DFT results

crystal & space group & case & method & result \\
\hline
CoAgAs2 & P-3m1 & - & SevenNet-l3i5 (machine-learned potential) & C44 16.62 GPa; Hill-averaged Poisson ratio 0.423; longitudinal sound speed in the polycrystalline material 3.977 km/s; vt (polycrystal) 1.455 km/s; θD^el 190.1 K \\
Ru₂Pt intermetallic & Immm & (010) slab, 3.8 Å film & PBE & mean NN distance 2.573 angstrom; separation of the film's two opposite outermost atomic planes 2.113 angstrom; closest atom–atom distance 2.545 angstrom \\